r²SCAN gives MoHf5Si4 (space group P4/m) a net spin moment of 0.0 Bohr magnetons per atom.

r2SCAN+rVV10 predicts that BaSr2Y2Cu2PtO10 (space group Cm) has a net spin moment of 0.0 Bohr magnetons per atom.

r²SCAN gives Be2PtTa2 (space group P4/mbm) a net spin moment of 0.0 Bohr magnetons per atom.

r²SCAN predicts that GaGeO2 (space group R-3m) has a net spin moment of 0.0 Bohr magnetons per atom.

r2SCAN+rVV10 gives Rb2TaNiS4 (space group C2/c) (remark: the magnetic order is undecided) a net spin moment of 0.1 Bohr magnetons per atom.

r²SCAN predicts that IrRuNiBa3O9 (space group P-3m1) has a net spin moment of 0.1 Bohr magnetons per atom.

r²SCAN predicts that LiCs2PSe4 (space group Fddd) has a net spin moment of 0.0 Bohr magnetons per atom.

r²SCAN predicts that TiBaN2 (space group Cmce) has a net spin moment of 0.0 Bohr magnetons per atom.

r2SCAN+rVV10 predicts that Sc4GeTe3 (space group Cmmm) has a net spin moment of 0.0 Bohr magnetons per atom.

PBEsol predicts that Sn4Ir3 (space group Pnma) has a net spin moment of 0.0 Bohr magnetons per atom.

HSE06 gives Sr6YIn(BO3)6 (space group R-3) a net spin moment of 0.0 Bohr magnetons per atom.

r2SCAN+rVV10 predicts that ErAgS2 (space group I41md) (remark: 4f moments left out) has a net spin moment of 0.0 Bohr magnetons per atom.

r²SCAN predicts that WBe35Se36 (space group P3m1) has a net spin moment of 0.1 Bohr magnetons per atom.

r2SCAN+U predicts that alpha-VNaO3 (space group C2/c) has a net spin moment of 0.0 Bohr magnetons per atom.

r²SCAN gives Pt5TlSi (space group P4/mmm) a net spin moment of 0.0 Bohr magnetons per atom.

HSE06 gives Nb2LiO5 (space group Cmmm) a net spin moment of 0.1 Bohr magnetons per atom.

r²SCAN gives PtHg8Ag16Ge7O32 (space group P1) a net spin moment of 0.0 Bohr magnetons per atom.

r²SCAN predicts that Cd2Hg13 (space group R-3m) has a net spin moment of 0.0 Bohr magnetons per atom.

r²SCAN gives LiAg7Al8S16 (space group I-4) a net spin moment of 0.0 Bohr magnetons per atom.

r2SCAN+rVV10 predicts that CTe2 (space group I-42d) has a net spin moment of 0.0 Bohr magnetons per atom.

r2SCAN+rVV10 gives CoMgOS (space group P63mc) a net spin moment of 0.0 Bohr magnetons per atom.

r²SCAN predicts that Pd4Sr7 (space group C2/m) has a net spin moment of 0.0 Bohr magnetons per atom.

r²SCAN gives Cd2Ag3Ba3 (space group Cmcm) a net spin moment of 0.0 Bohr magnetons per atom.

r2SCAN+rVV10 predicts that AlPdTi (space group P63/mmc) has a net spin moment of 0.0 Bohr magnetons per atom.